Computed values

BaSn4Bi2 (C2/m) by r2SCAN+rVV10 → Ba 5d PDOS at E_F (states/eV/Ba atom) 0.30, Sn 5s PDOS at E_F (states/eV/Sn atom) 0.059, Sn 5p PDOS at E_F (states/eV/Sn atom) 0.30, Bi 6s PDOS at E_F (states/eV/Bi atom) 0.032, Bi 6p PDOS at E_F (states/eV/Bi atom) 0.42
HgP2 (R3m) by r2SCAN+rVV10 → Hg 5d orbital occupancy per atom 10, occupied Hg 5d band center relative to the valence band maximum -5.77 eV, P 3p orbital occupancy per atom 3.3, occupied P 3p band center relative to the valence band maximum -4.51 eV
PdSc6S4 (Cmcm) by r2SCAN → Pd 4d orbital occupancy per atom 9.2, centre of gravity of the occupied Pd 4d states with respect to the Fermi energy -3.50 eV, Sc 3d orbital occupancy per atom 1.9, centre of gravity of the occupied Sc 3d states with respect to the Fermi energy -2.80 eV, S 3p orbital occupancy per atom 4.8, centre of gravity of the occupied S 3p states with respect to the Fermi energy -5.55 eV
Zn2Mg6Sr (P4/mmm) by r2SCAN → average atomic basin volume of strontium from Bader analysis 21.4 Å³, average atomic basin volume of magnesium from Bader analysis 18.3 Å³, average atomic basin volume of zinc from Bader analysis 39.5 Å³
SrAgBeF5 (Cmcm) by r2SCAN shifted to the HSE06 gap → zero-frequency electronic refractive index 1.46, high-frequency dielectric constant 2.14, n(589 nm) 1.47, optical birefringence (λ → ∞) 0.008, double refraction for 589 nm light 0.008, Abbe no. 72
Ag2EuSrS2F2 (P4mm) by r2SCAN → real part of the dielectric constant at a wavelength of 633 nm 5.6, dielectric loss factor ε″ at 633 nm wavelength 0.66
Ba8P3NI4 (R-3m) by r2SCAN+rVV10 → Ba 5p orbital occupancy per atom 6.0, occupied Ba 5p band center relative to the valence band maximum -12.83 eV, P 3p orbital occupancy per atom 4.9, occupied P 3p band center relative to the valence band maximum -0.49 eV, N 2p orbital occupancy per atom 4.8, occupied N 2p band center relative to the valence band maximum -0.21 eV
Ge5As2Te8 (C2/m) by r2SCAN+rVV10 → average atomic basin volume of germanium from Bader analysis 19.6 Å³, average atomic basin volume of arsenic from Bader analysis 21.5 Å³, average atomic basin volume of tellurium from Bader analysis 32.6 Å³
MnCs2Po2 (Ibam) by r2SCAN+rVV10 shifted to the HSE06 gap → refractive index at 589 nm for light polarized along a 2.41, refractive index n_b at 589 nm 2.44, refractive index at 589 nm for light polarized along c 2.62
Cu3RuCa2Ge4 (P-4m2) by r2SCAN → resistivity × MFP, worst axis 49.0 ×10⁻¹⁶ Ω m²
PuTl2F6 (P42/mnm) by r2SCAN shifted to the HSE06 gap → zero-frequency electronic refractive index 1.61, high-frequency dielectric constant 2.59, n(589 nm) 1.63, optical birefringence (λ → ∞) 0.024, double refraction for 589 nm light 0.024, Abbe no. 37
PdSe2I6 (P-1) by r2SCAN+rVV10 → Pd–Se nearest-neighbor distance 2.46 Å, Se–I nearest-neighbor distance 2.56 Å, Pd–I nearest-neighbor distance 2.63 Å
Pt2Ni (P-3m1) by r2SCAN → calculated fundamental gap including spin–orbit effects 0.00 eV
GdO4I (Pca21) by r2SCAN+rVV10 → Gd 5d orbital occupancy per atom 1.2, occupied Gd 5d band center relative to the valence band maximum -2.30 eV, Gd 4f orbital occupancy per atom 7.1, occupied Gd 4f band center relative to the valence band maximum -2.08 eV, I 5p orbital occupancy per atom 2.2, occupied I 5p band center relative to the valence band maximum -5.75 eV
SnSc3N (Cmmm) by r2SCAN → volume per atom 18.0 Å³/atom
La2Ni4RhSb3 (P-4m2), 121Sb Mössbauer spectrum by r2SCAN → average isomer shift relative to InSb 2.06 mm/s